According to PBEsol, Gd,Ta-codoped polar orthorhombic HfO2 (Pca2₁) with 3.12% Gd and 3.12% Ta on the cation sites (fully relaxed, one Hf30GdTaO64 SQS, uniform shift-across (SA) switching path through Pbcm, O passing through the cation planes) (remark: the same calculation in r2SCAN+rVV10 missed its lab check; real films switch at far lower fields) has an intrinsic Ec from the steepest slope of the path (forward) of 19.6 MV/cm and an intrinsic Ec from the steepest slope of the path (backward) of 20.5 MV/cm.
At the PBEsol level, polar orthorhombic (Pca21) Hf0.5Zr0.5O2 with S on 3.12% of the anion sites (fully relaxed, one Hf16Zr16O62S2 SQS, uniform shift-across (SA) switching path through Pbcm, O passing through the cation planes) (remark: the same calculation in r2SCAN+rVV10 missed its lab check; real films switch at far lower fields) shows an intrinsic Ec from the steepest slope of the path (forward) of 12.9 MV/cm and an intrinsic Ec from the steepest slope of the path (backward) of 12.8 MV/cm.
According to LDA, wurtzite GaN containing 25 at.% indium relative to total cations (zero stress, single Ga36In12N48 SQS, homogeneous polarization switching via the nonpolar h-BN-like phase) (remark: the same calculation in r2SCAN+rVV10 missed its lab check; real films switch at far lower fields) has an intrinsic Ec from the steepest slope of the path (forward) of 38.2 MV/cm and an intrinsic Ec from the steepest slope of the path (backward) of 37.7 MV/cm.
At the PBEsol level, wurtzite AlN with a B cation site fraction of 16.7% and every dopant column along c fully occupied (no applied stress, Al40B8N48 supercell, polarization reversed uniformly by way of the layered hexagonal phase) (remark: the same calculation in r2SCAN+rVV10 missed its lab check; real films switch at far lower fields) shows an intrinsic Ec from the steepest slope of the path (forward) of 35.6 MV/cm and an intrinsic Ec from the steepest slope of the path (backward) of 35.6 MV/cm.